Computed values

At the DFT-r2SCAN level, rhombohedral SnTiAlLaO6 (01-15) (space group No. 146) shows a γ_surf of 0.90 J/m2.
At the r2SCAN+rVV10 level, tetragonal In4AsP3 (211) (space group No. 121) shows a γ_surf of 0.93 J/m2.
At the r2SCAN+rVV10 level, rhombohedral Sb4Te3Se3 (11-20) (space group No. 160) shows a γ_surf of 0.49 J/m2.
According to r2SCAN+rVV10, orthorhombic Cd3MgSb8 (010) (space group No. 21) has a γ_surf of 0.47 J/m2.
According to DFT-r2SCAN, cubic Zn2PtHf (211) (space group No. 225) has a γ_surf of 1.40 J/m2.
At the DFT-r2SCAN level, orthorhombic calcium orthostannate (010) (space group No. 26) shows a γ_surf of 1.38 J/m2.
According to DFT-r2SCAN, hexagonal Ir2SnBaO6 (0001) (space group No. 176) (remark: may be polar) has a γ_surf of 1.20 J/m2.
At the r2SCAN+rVV10 level, the (11-3) surface of TlNbI3Br2Cl (space group Cc) (remark: may be polar) shows a γ_surf of 0.20 J/m2.
According to DFT-r2SCAN, the (01-12) surface of Zr2Nb (space group P-3m1) has a γ_surf of 1.63 J/m2.
At the DFT-r2SCAN level, the (001) surface of Sc3CoGa2Al9 (space group P4/mmm) (no spin) shows a γ_surf of 1.19 J/m2.
According to DFT-r2SCAN, tetragonal Al2Os (105) (space group No. 139) has a γ_surf of 2.31 J/m2.
According to r2SCAN+rVV10, the (110) surface of CsAgCdTe2 (space group Pnma) (remark: perhaps lowered by a distortion) has a γ_surf of 0.40 J/m2.
At the r2SCAN+rVV10 level, monoclinic In2KCsSb8 (001) (space group No. 3) (remark: may be polar) shows a γ_surf of 0.43 J/m2.
At the DFT-r2SCAN level, tetragonal AlOsRe (103) (space group No. 107) shows a γ_surf of 2.38 J/m2.
According to DFT-r2SCAN, the (112) surface of LiCuFeSnS4 (space group I-4) has a γ_surf of 0.47 J/m2.
According to DFT-r2SCAN, cubic PdRb2 (111) (space group No. 225) has a γ_surf of 0.14 J/m2.